DFT results

Within DFT-r2SCAN, monoclinic lithium tetrachlorogallate [P21/c, no. 14] is found to have a magnetization M of 0.00 μB per atom.
orthorhombic YSc3P4 (yttrium scandium phosphide) [Cmmm, no. 65] was studied in r2SCAN+rVV10, where its magnetization M equals 0.00 μB per atom.
Hf4TaRu5 [P4/mmm] was studied in DFT-r2SCAN, where its magnetization M equals 0.00 μB per atom.
Within r2SCAN+U, triclinic CrSiF6 [P-1, no. 2] (remark: the magnetic order is undecided) is found to have a magnetization M of 0.50 μB per atom.
tetragonal Be7ZnSn8As16 (beryllium zinc tin arsenide) [I-4, no. 82] was studied in r2SCANh, where its magnetization M equals 0.00 μB per atom.
rhombohedral intermetallic YTi2Fe9 [R-3m, no. 166] was studied in DFT-r2SCAN, where its magnetization M equals 1.47 μB per atom.
trigonal Al35IrN36 (aluminum iridium nitride) [P3m1, no. 156] was studied in DFT-r2SCAN, where its magnetization M equals 0.00 μB per atom.
Within r2SCANh, tetragonal CuInSiTe4 [I-4, no. 82] is found to have a magnetization M of 0.00 μB per atom.
Within rev-vdW-DF2, InAsTe3 [P21/m] is found to have a magnetization M of 0.00 μB per atom.
Within DFT-PBEsol, tetragonal TiZn2Ge (titanium zinc germanide) [P4/mmm, no. 123] is found to have a magnetization M of 0.00 μB per atom.
Within r2SCAN+rVV10, tetragonal Ag2MgGeO4 [I-4, no. 82] is found to have a magnetization M of 0.00 μB per atom.
orthorhombic TlNbB2O6 [Pna21, no. 33] was studied in DFT-r2SCAN, where its magnetization M equals 0.00 μB per atom.